DFT results

AlBNP [R3m], neutral Al-on-P antisite, 28-atom cell, from the pure elements; PET-OMat-S+D3(BJ) (machine-learned potential); defect formation energy: 4.02 eV
ordered Ge1.5Si1.5N4 [P-6, hexagonal], neutral nitrogen-site vacancy (next to 3 Si), 28-atom cell, from the pure elements; PBEsol+D3(BJ) (remark: doubtful: it includes the strain energy of another functional's geometry); defect formation energy: 6.11 eV
Hf2TiC3 [P-3m1], neutral N interstitial, 24-atom cell, from the pure elements; WC (remark: doubtful: it includes the strain energy of another functional's geometry); defect formation energy: 2.74 eV
Ti3Ta3C4N2 [P4mm], neutral N vacancy (next to 2 Ta and 4 Ti), 48-atom cell, from the pure elements; DFT (PBE); defect formation energy: 1.95 eV
tetragonal PdO, neutral oxygen-site vacancy, 32-atom cell, Pd-rich; MACE-MPA-0 (machine-learned potential); defect formation energy: 1.66 eV
In5AlSb6 [Pmm2], neutral Al-on-In antisite (site 2 of 3), 24-atom cell, from the pure elements; PBE+D3 (remark: doubtful: it includes the strain energy of another functional's geometry); defect formation energy: -0.14 eV
Hg-1223 (Cu3Ca2Ba2HgO8), neutral antisite copper on the calcium sublattice, 32-atom cell, from the pure elements; MACE-MPA-0 (machine-learned potential); defect formation energy: 6.42 eV
η2-AlCu [C2/m], neutral Cu-on-Al antisite (next to 5 Al and 6 Cu), 30-atom cell, Al-rich; SevenNet-0 (machine-learned potential); defect formation energy: 0.77 eV
hexagonal diamond Si, neutral monovacancy, 48-atom cell, from the pure elements; vdW-DF-cx (remark: doubtful: it includes the strain energy of another functional's geometry); defect formation energy: 3.00 eV [experiment: Si (diamond, Fd-3m): vacancy formation energy 3.85 eV]
Bi2Sb2Se3Te3 [Cm, monoclinic], neutral selenium-site vacancy (site 2 of 3), 30-atom cell, from the pure elements; DFT-LDA (remark: doubtful: it includes the strain energy of another functional's geometry); defect formation energy: 2.26 eV
Al3GaCdZnO8 [R3m, rhombohedral], neutral fluorine interstitial, 28-atom cell, from the pure elements; SevenNet-0 (machine-learned potential); defect formation energy: 0.98 eV
Cs2Ge2Br3I3 [Cm, monoclinic], neutral bromine self-interstitial, 30-atom cell, from the pure elements; r2SCAN+D3(BJ) (remark: doubtful: it includes the strain energy of another functional's geometry); defect formation energy: 0.40 eV
monoclinic NbYO4, neutral oxygen-site vacancy (4-fold site), 24-atom cell, from the pure elements; DFT (PBEsol); defect formation energy: 5.82 eV
AlGaMgSe4 [I-4, tetragonal], neutral magnesium self-interstitial, 35-atom cell, from the pure elements; DFT (r2SCAN) (remark: doubtful: it includes the strain energy of another functional's geometry); defect formation energy: 1.83 eV
NiCo3Si8 [Cmmm, orthorhombic], neutral cobalt-site vacancy (site 1 of 2), 24-atom cell, from the pure elements; DFT-LDA (remark: doubtful: it includes the strain energy of another functional's geometry); defect formation energy: 2.96 eV
RuAl [R-3m], neutral Ru vacancy, under +1% of biaxial strain in the (111) plane, 32-atom cell, Ru-rich; PET-OMAD-S (machine-learned potential); defect formation energy: 1.38 eV
TiSiO4 [Pnc2, orthorhombic], neutral oxygen-site vacancy (next to 1 Si and 2 Ti), 24-atom cell, from the pure elements; DFT (r2SCAN) (remark: doubtful: it includes the strain energy of another functional's geometry); defect formation energy: 6.16 eV
TaSiC2 [P3m1, trigonal], neutral silicon-site vacancy (site 3 of 3), 36-atom cell, from the pure elements; DFT (PBEsol); defect formation energy: 5.09 eV
AlCuSSe [Cm, monoclinic], neutral sulfur-site vacancy, under -2.25% of biaxial strain in the (11-20) plane (on the ordered crystal's own axes), 36-atom cell, from the pure elements; PET-MAD-S 1.6 (machine-learned potential); defect formation energy: 2.49 eV
Sn3Ge3N8 [R-3m], neutral Ge-on-Sn antisite, 28-atom cell, from the pure elements; DFT (PBE) (remark: doubtful: it includes the strain energy of another functional's geometry); defect formation energy: -0.70 eV
MoWS3Te [P3m1, trigonal], neutral antisite molybdenum on the tungsten sublattice, 24-atom cell, from the pure elements; DFT-LDA (remark: doubtful: it includes the strain energy of another functional's geometry); defect formation energy: -0.45 eV
ThCr2Si2-type Co2LaP2 [I4/mmm, tetragonal], neutral lanthanum-site vacancy, 25-atom cell, from the pure elements; MACE-MPA-0 (machine-learned potential); defect formation energy: 3.73 eV
Ni3W2Si [P63/mmc, hexagonal], neutral nickel-site vacancy, 36-atom cell, from the pure elements; DFT (PBE); defect formation energy: 1.80 eV
Ti6Hf2CN7 [I4/mmm, tetragonal], neutral nitrogen-site vacancy (site 1 of 3), 32-atom cell, from the pure elements; MACE-MPA-0 (machine-learned potential); defect formation energy: 3.15 eV